Crystal	Space group	System	Functional	Remark	Result	experiment
tetragonal BaSi2SnZn	I-4m2, No. 119	lattice parameters set to BaZnAlSi2 values	HSE03	-	calculated band gap 0.00 eV	-
orthorhombic AlMn3Si2	Cmmm, No. 65	lattice parameters set to Mn3Ga2Al values	HSE	-	calculated band gap 0.00 eV	-
In3GaSe3S	Cm	-	r2SCAN+D3(BJ)	-	formation energy from the elements -0.68 eV per atom	-
orthorhombic Ag2CsF3	Immm, No. 71	-	HSE	without LO-TO splitting	maximum zone-center phonon frequency (no LO-TO splitting) 290 cm-1	-
CaSc2O4	Cmcm	-	LDA	-	calculated lowest direct band-gap energy E_dir 2.843 eV	-
cubic scandium aluminate	Pm-3m, No. 221	-	GGA-PBEsol	-	orientationally averaged effective hole mass (harmonic average) 0.633 m_e; Voigt–Reuss–Hill shear modulus 138.3 GPa; Young's modulus (Voigt–Reuss–Hill average) 341.3 GPa; C11 416.8 GPa; C12 112.8 GPa	ScAlO3 (perovskite, Pnma): shear modulus = 140 GPa (isotropic aggregate)
orthorhombic Hf3InTi2	Cmmm, No. 65	6 GPa	HSE	-	volume per atom 19.6 A^3/atom	-
hexagonal AsRbZn	P63/mmc, No. 194	-	GGA-PBEsol	-	C33 47.23 GPa; C44 15.09 GPa; Poisson's ratio (Voigt–Reuss–Hill average) 0.221; longitudinal sound velocity vl (polycrystalline) 3.841 km s⁻¹; polycrystalline transverse sound velocity 2.299 km s⁻¹; elastic Debye temperature θD 250.4 K	-